DFT results

compound	space group	functional	remark	largest site-resolved magnetic moment [μB]	spontaneous magnetization [T]	abs((N_↑ − N_↓)/(N_↑ + N_↓)) at EF [%]	E(lowest non-FM order) − E(FM) [meV per magnetic atom]
Pd4NiSr	#187	DFT (r2SCAN)	the magnetic order is undecided	1.01	0.00	0.00	-1